{"formula": "NiCp2 adsorbed on bare Mo(110)", "case": "molecular adsorption, coverage 0.89 nm⁻²", "xc": "r2SCAN+rVV10", "remark": "this method missed its lab check; partly dissociated, with a bond stretched by over 18%; at best metastable, as a reacted form is lower in r2SCAN+rVV10", "adsorption energy (negative if bound) [eV]": -3.87}
{"formula": "gas-phase dissociative electron attachment e⁻ + AlBr3(OMe2) → AlBr2(OMe2) + Br⁻", "xc": "B2GP-PLYP-D3(BJ)//ωB97X-D3(BJ)", "remark": "not checked against measurements", "thermochemical threshold at 0 K [eV]": 1.30}
{"formula": "reaction acac* → CH3C(CH)O* + CH3CO* on Ni/Si-terminated NiSi(111)", "case": "acac: acetylacetonate", "xc": "rev-vdW-DF2", "remark": "this method missed its lab check; the barrier may be too low, as DFT didn't follow the whole path", "ETS − EIS, with the adsorbed reactant as initial state [eV]": 0.75}
{"formula": "amorphous HfO2 with 6.7 OH per nm²", "case": "reaction OH* + MeSH → SMe* + H2O (MeSH = methanethiol), 1.19 nm² cell, gas at 10 Pa", "xc": "transition-state theory on HSE06-D3(BJ)//r2SCAN+rVV10", "remark": "not checked against measurements; one patch of a glass that a learned potential made; the product isn't quite the equation's; with estimated vibrations", "Ea for desorption of the gaseous product (Arrhenius, 250 °C) [eV]": 0.46, "log10[k_des(product) (s⁻¹)] at 250 °C": 12.5}
{"formula": "elementary step NH2* + O* → NH* + OH* on hexagonal MoSi2(10-11) with Si termination", "xc": "r2SCAN+rVV10//rev-vdW-DF2", "remark": "not checked against measurements", "reaction energy at infinite separation of the adsorbed species [eV]": 0.51}
{"formula": "diamond-cubic Ge", "case": "chromium in an interstitial position", "xc": "r2SCAN", "remark": "a lower state may be missing", "no. of unpaired electrons for defect charge +1": 5, "on-site magnetic moment of Cr in the +1 charge state, integrated over the PAW sphere [μB]": 3.56}
{"formula": "hcp Ru(0001) / one sheet of graphene / CsCl-type NiAl(110) junction", "case": "stacking order bottom→top, 15:18:8 surface-cell matching, strains up to 2.6%, each layer's close-packed direction rotated by 18°, then 19°, relative to the one beneath, sheet aligned by its zigzag rows", "xc": "LAK + Landauer transport", "remark": "the same calculation in r2SCAN missed its lab check on sharp joins of pure metals; an idealized interface; a lower structure may exist", "specific resistance [fΩ m²]": 7.37, "mean electron reflection probability for incidence from the lower Ru [%]": 92.8, "average electron reflection probability on incidence from the upper NiAl [%]": 88.0, "Landauer conductance per unit area [×10¹⁵ S/m²]": 0.1228}
{"formula": "4H-SiC", "case": "zinc in an interstitial position, 4H polytype, +2 charge state, defect concentration 1×10²⁰ cm⁻³, free-carrier scattering neglected", "xc": "r2SCAN + T-matrix and Boltzmann transport", "remark": "this method missed its lab check on dopants that give free carriers; the defect's scattering is probably a little low", "mean defect scattering rate of 2 THz phonons [ns⁻¹]": 0.59, "mean defect scattering rate of 3 THz phonons [ns⁻¹]": 4.5, "mean defect scattering rate of 4 THz phonons [ns⁻¹]": 34, "mean defect scattering rate of 6 THz phonons [ns⁻¹]": 270, "mean defect scattering rate of 8 THz phonons [ns⁻¹]": 92, "mean defect scattering rate of 12 THz phonons [ns⁻¹]": 130}